Simulation summary

Ti2ZrMoSi4 (space group Pm), -1% uniaxial strain along [001] by PET-OMAD-S (machine-learned potential) => strain energy 0.806 meV per atom, stress along the uniaxial loading direction (positive for tension) -1.695 GPa
LaPd2Sb2 (space group P4/nmm), +0.5% biaxial strain in the (100) plane by MACE-MPA-0 (machine-learned potential) => strain energy 0.382 meV per atom, average in-plane stress (σxx + σyy)/2 (tensile > 0) 0.515 GPa
AlCu₂GaO₄ (space group Pnnm, orthorhombic), -4.5% biaxial strain in the (001) plane by CHGNet 0.3.0 (machine-learned potential) => strain energy 54.24 meV per atom, average in-plane stress (σxx + σyy)/2 (tensile > 0) -18.88 GPa
Ga4Te2SeS, sheet, +2% uniaxial strain along a shortest lattice vector, other dimensions held by DFT-PBEsol => strain energy 2.411 meV per atom, uniaxial stress (tension positive) 1.306 N/m